Formula, Symmetry, Theory, Energy relative to the composition-weighted average of SiC and TiC in their F-43m forms [meV/atom]
TiSiC2, P-4m2, PET-OMat-S+D3(BJ) (machine-learned potential), 189.5